Zr2VAgN (zirconium vanadium silver nitride) [P4/mmm]
functional: DFT (r2SCAN)
mean atoms-in-molecules (AIM) basin volume for Zr: 14.8 Å3
mean atoms-in-molecules (AIM) basin volume for V: 13.7 Å3
mean atoms-in-molecules (AIM) basin volume for Ag: 25.9 Å3
mean atoms-in-molecules (AIM) basin volume for N: 11.7 Å3

Sc3FeC4 (scandium iron carbide) [Immm]
functional: DFT (r2SCAN)
mean atoms-in-molecules (AIM) basin volume for Sc: 9.6 Å3
mean atoms-in-molecules (AIM) basin volume for Fe: 12.1 Å3
mean atoms-in-molecules (AIM) basin volume for C: 12.3 Å3

intermetallic MnFe [P-3m1]
functional: DFT (r2SCAN)
mean atoms-in-molecules (AIM) basin volume for Mn: 13.3 Å3
mean atoms-in-molecules (AIM) basin volume for Fe: 13.4 Å3

La9Co2In3 [P-3m1]
functional: DFT (r2SCAN)
mean atoms-in-molecules (AIM) basin volume for La: 28.2 Å3
mean atoms-in-molecules (AIM) basin volume for Co: 19.8 Å3
mean atoms-in-molecules (AIM) basin volume for In: 47.9 Å3

intermetallic Nb4Pt [C2/m]
functional: DFT (r2SCAN)
mean atoms-in-molecules (AIM) basin volume for Nb: 16.2 Å3
mean atoms-in-molecules (AIM) basin volume for Pt: 21.4 Å3

La4SnBiSe2 (lanthanum tin bismuth selenide) [P2/m]
functional: r2SCAN+rVV10
mean atoms-in-molecules (AIM) basin volume for La: 24.5 Å3
mean atoms-in-molecules (AIM) basin volume for Sn: 43.6 Å3
mean atoms-in-molecules (AIM) basin volume for Bi: 44.4 Å3
mean atoms-in-molecules (AIM) basin volume for Se: 35.4 Å3

intermetallic CrPd5Cu2 [Pbam]
functional: DFT (r2SCAN)
mean atoms-in-molecules (AIM) basin volume for Cr: 10.3 Å3
mean atoms-in-molecules (AIM) basin volume for Pd: 15.8 Å3
mean atoms-in-molecules (AIM) basin volume for Cu: 11.4 Å3

intermetallic TaPd8 [I4/mmm]
functional: DFT (r2SCAN)
mean atoms-in-molecules (AIM) basin volume for Ta: 12.4 Å3
mean atoms-in-molecules (AIM) basin volume for Pd: 15.4 Å3

intermetallic Dy5Tl3 [P6_3/mcm]
functional: DFT (r2SCAN)
mean atoms-in-molecules (AIM) basin volume for Dy: 22.4 Å3
mean atoms-in-molecules (AIM) basin volume for Tl: 39.5 Å3

K4Zn2GeSi [Amm2]
functional: DFT (r2SCAN)
mean atoms-in-molecules (AIM) basin volume for K: 24.6 Å3
mean atoms-in-molecules (AIM) basin volume for Zn: 29.4 Å3
mean atoms-in-molecules (AIM) basin volume for Ge: 44.9 Å3
mean atoms-in-molecules (AIM) basin volume for Si: 43.9 Å3

Nb2MoSe4S2 [R3m]
functional: r2SCAN+rVV10
mean atoms-in-molecules (AIM) basin volume for Nb: 13.4 Å3
mean atoms-in-molecules (AIM) basin volume for Mo: 13.5 Å3
mean atoms-in-molecules (AIM) basin volume for Se: 25.5 Å3
mean atoms-in-molecules (AIM) basin volume for S: 22.6 Å3

MnAmOTe2 [C2/m]
functional: DFT (r2SCAN)
mean atoms-in-molecules (AIM) basin volume for Mn: 11.9 Å3
mean atoms-in-molecules (AIM) basin volume for Am: 20.5 Å3
mean atoms-in-molecules (AIM) basin volume for O: 12.7 Å3
mean atoms-in-molecules (AIM) basin volume for Te: 33.4 Å3

Y3GeS2 [Immm]
functional: DFT (r2SCAN)
mean atoms-in-molecules (AIM) basin volume for Y: 15.6 Å3
mean atoms-in-molecules (AIM) basin volume for Ge: 33.2 Å3
mean atoms-in-molecules (AIM) basin volume for S: 28.2 Å3

Zn(NH3)2Se4 [P2_1]
functional: r2SCAN+rVV10
mean atoms-in-molecules (AIM) basin volume for Zn: 13.1 Å3
mean atoms-in-molecules (AIM) basin volume for N: 15.4 Å3
mean atoms-in-molecules (AIM) basin volume for H: 3.7 Å3
mean atoms-in-molecules (AIM) basin volume for Se: 30.8 Å3

Rb2K5O2I3 [I4/mmm]
functional: r2SCAN+rVV10
mean atoms-in-molecules (AIM) basin volume for Rb: 30.1 Å3
mean atoms-in-molecules (AIM) basin volume for K: 21.7 Å3
mean atoms-in-molecules (AIM) basin volume for O: 21.5 Å3
mean atoms-in-molecules (AIM) basin volume for I: 59.2 Å3

Hg3TeS2F6 [P-3m1]
functional: r2SCAN+rVV10
mean atoms-in-molecules (AIM) basin volume for Hg: 27.8 Å3
mean atoms-in-molecules (AIM) basin volume for Te: 13.0 Å3
mean atoms-in-molecules (AIM) basin volume for S: 25.7 Å3
mean atoms-in-molecules (AIM) basin volume for F: 15.8 Å3